crystal  case  functional  remark  result
amorphous In-Ga-Zn oxide (In:Ga:Zn = 1:2:1)  In atom (with a share of the trapped electrons; neighbours O at 2.08, 2.19, 2.31 and 2.38 Å; nearest metal Ga at 2.71 Å; 3.11 Å from the defect) at an O vacancy holding one H (charge -1; as H on metal; the missing O was bonded to 1 In and 2 Ga; nearest metals Ga at 1.9 Å, In at 2.0 Å, Ga at 2.5 Å, Zn at 2.7 Å and In at 3.1 Å)  DFT (r2SCAN)  such values missed their lab check, which had only other elements; a learned potential made the glass; metals trap two of the electrons, and in HSE06 such forms are almost never as stable as charge +1; includes a lasting rearrangement of the glass  indium-115 quadrupolar coupling C_Q -318 MHz; asymmetry ηQ of the quadrupole coupling tensor 0.50
non-crystalline In-Ga oxide of metal composition In:Ga = 3:1  In atom (bonded to 7 O at 2.14 to 2.58 Å), defect-free, melt-quenched sample 5  HSE06 on r²SCAN geometries  such values missed their lab check, which had only other elements; a learned potential made the glass  indium-115 quadrupolar coupling C_Q 66 MHz
non-crystalline In-Zn oxide of metal composition In:Zn = 2:1  In atom (bonded to 5 O; to 6 O without the defect; 2.36 Å from the defect) at an O vacancy (charge 0; the missing O was bonded to 4 In; nearest metals In at 1.4 Å, In at 2.0 Å, In at 2.4 Å, In at 2.8 Å and Zn at 3.7 Å)  HSE06 on r²SCAN geometries  such values missed their lab check, which had only other elements; a learned potential made the glass  indium-115 quadrupolar coupling C_Q -136 MHz
amorphous InGaZnO_x (In/Ga/Zn molar ratio 4/1/1)  In atom (bonded to 6 O; 3.61 Å from the defect) at interstitial H (charge -1; as H on metal; nearest metals Ga at 1.6 Å, In at 2.8 Å, In at 3.1 Å, In at 3.3 Å and Ga at 3.3 Å)  HSE06 on r²SCAN geometries  such values missed their lab check, which had only other elements; a learned potential made the glass; usually not the lowest form at this charge  indium-115 quadrupolar coupling C_Q 152 MHz